Calculated properties

* tetragonal UCo<sub>2</sub>Si<sub>2</sub> (I4/mmm, no. 139): r2SCAN permittivity at 633 nm (ε1) 3.6, permittivity at 633 nm (ε2) 18
* orthorhombic SrHfBi<sub>3</sub> (Pbcm, no. 57): r2SCAN+rVV10 mean Bader basin volume (Sr) 21.0 Å³, mean Bader basin volume (Hf) 17.2 Å³, mean Bader basin volume (Bi) 39.4 Å³
* monoclinic Tl<sub>2</sub>CoBr<sub>4</sub> (P2<sub>1</sub>/m, no. 11): r2SCAN+U+rVV10 gap slope with pressure -163 meV/GPa, calculated gap slope with log volume 2.76 eV, calculated least direct gap slope with log volume 2.44 eV, log moment slope with log volume 0.03, hydrostatic bulk modulus 17.0 GPa
* triclinic ScIn<sub>2</sub>F<sub>6</sub> (P-1, no. 2): r2SCAN states at the Fermi level 0.057 per eV per atom
* monoclinic Na<sub>3</sub>NbF<sub>8</sub> (C2/c, no. 15): r2SCAN shifted to the HSE06 gap refractive index at long wavelengths 1.50, electronic permittivity 2.25, refractive index at 589 nm 1.51, birefringence at long wavelengths 0.033, birefringence at 589 nm 0.034, Abbe number 62
* hexagonal Pt<sub>3</sub>In<sub>2</sub> (P6<sub>3</sub>/mmc, no. 194): r2SCAN elastic constant (C11) 286 GPa, elastic constant (C12) 126 GPa, elastic constant (C13) 75.7 GPa, elastic constant (C33) 209 GPa, elastic constant (C44) 43.8 GPa
* monoclinic Lu<sub>3</sub>PO<sub>3</sub> (C2/m, no. 12): r2SCAN field gradient Vzz (P) 1.12 ×10²¹ V/m², field gradient's asymmetry (P) 0.38
* hexagonal Sc<sub>3</sub>Zn<sub>4</sub>Ge<sub>2</sub> (P-62m, no. 189): r2SCAN (remark: metallic, and in good metals electrons carry most of the heat) bulk over shear modulus 1.40, longitudinal sound speed 5.67 km/s, transverse sound speed 3.43 km/s, mean sound speed 3.79 km/s, Debye temperature 440 K, minimum lattice thermal conductivity 1.1 W/(m K)